First-principles data

## LaInO3 (P63/mmc)
r2SCAN meta-GGA results
calculated band gap: 2.70 eV

## Hf3SSe4Te (P3m1), +0.5% uniaxial strain along [11-20]
r2SCAN+D3(BJ) results
mean transverse strain: -0.090 %

## LiHfRhSn intermetallic (F-43m)
PET-OMAD-S (machine-learned potential) results
shear modulus (Hill average): 60.75 GPa
Young's modulus (Hill average): 157.8 GPa
elastic constant C11: 181.5 GPa
elastic constant C12: 105.7 GPa
elastic constant C44: 83.34 GPa
Poisson's ratio (Hill average): 0.299

## Zr3IrGa5 (P-62m)
r2SCAN meta-GGA results
lattice constant a: 6.671 Å
lattice constant c: 4.045 Å
density: 8.675 g/cm³
mean distance to the nearest neighbour: 2.626 Å

## beryllium hydride BeH2 (I-42d), -3.6% uniaxial strain along [100], other dimensions held
DFT (PBEsol) results
energy relative to the unstrained cell: 2.482 meV/atom
uniaxial stress, positive in tension: -2.535 GPa

## cadmium mercury zinc sulfide CdHg2Zn2S5 (I-4m2)
r2SCAN meta-GGA results
volume: 23.1 Å³ per atom

## N2S3O (Cc), at 2 GPa
r2SCAN+D3(BJ) results
lowest optical phonon at the zone centre (negative if imaginary): 73.67 cm⁻¹

## MgAg2SiS4 (I-42m)
PET-OMAD-S (machine-learned potential) results
shear modulus (Hill average): 18.00 GPa
Young's modulus (Hill average): 49.40 GPa
elastic constant C11: 80.57 GPa
elastic constant C12: 56.18 GPa
elastic constant C13: 56.67 GPa
elastic constant C33: 79.35 GPa